Simulation summary

| crystal | space group | system | functional | remark | result |
|---|---|---|---|---|---|
| HfAgNiAl | #186 | keeping the HfPdNiAl lattice | HSE | - | electronic DOS in a window of about ±0.2 eV centered on the Fermi energy 0.454 states/eV per atom |
| Ag2HgPbS2Se2 | #42 | - | r²SCAN | - | electronic DOS in a window of about ±0.2 eV centered on the Fermi energy 0.124 states/eV per atom |
| WAl3 | Pm-3m | on the lattice of TiAl3 | HSE | doubtful: the k-mesh, or the interpolation on it, may be too coarse | electronic DOS in a window of about ±0.2 eV centered on the Fermi energy 0.648 states/eV per atom; ⟨vF⟩ 4.549 10⁵ m/s |
| TaMoN2 | Pmn21 | - | r²SCAN | - | electronic DOS in a window of about ±0.2 eV centered on the Fermi energy 0.502 states/eV per atom |
| Sc3NiZn2 | #123 | - | MGGAC | - | electronic DOS in a window of about ±0.2 eV centered on the Fermi energy 0.663 states/eV per atom |
| MgCu2Zn3 | P6/mmm | - | r²SCAN+SOC | - | electronic DOS in a window of about ±0.2 eV centered on the Fermi energy 0.258 states/eV per atom |
| Pt2Si | I4/mmm | - | r²SCAN+SOC | - | electronic DOS in a window of about ±0.2 eV centered on the Fermi energy 0.254 states/eV per atom; ⟨vF⟩ 9.847 10⁵ m/s |
| ZrTiAl6 | #187 | - | optB86b-vdW | - | electronic DOS in a window of about ±0.2 eV centered on the Fermi energy 0.599 states/eV per atom |